DFT results

HSE06 predicts that ZrCu2Hg in Fm-3m has an average volume per atom of 16.1 Å^3/atom. SG4 gives tetragonal MgNi2AuN in P4/mmm, No. 123 an average volume per atom of 11.8 Å^3/atom. PBEsol predicts that Ru2PtNi in Cmmm (+1.6% biaxial strain in the (100) plane) has an average volume per atom of 13.4 Å^3/atom. LDA gives rhombohedral LiIrSe2 in R-3m, No. 166 (+3% biaxial strain in the (11-20) plane) an average volume per atom of 18.2 Å^3/atom. PBEsol predicts that TaRhNi4 in F-43m (-1.5% biaxial strain in the (001) plane) has an average volume per atom of 11.6 Å^3/atom. PBEsol predicts that tetragonal SrAl2S4 in I422, No. 97 has an average volume per atom of 22.8 Å^3/atom. HSE06 gives trigonal Si3Ge2Sn in P3m1, No. 156 an average volume per atom of 23.1 Å^3/atom. r²SCAN+rVV10 predicts that HfPtNiZn in Imm2 has an average volume per atom of 14.9 Å^3/atom.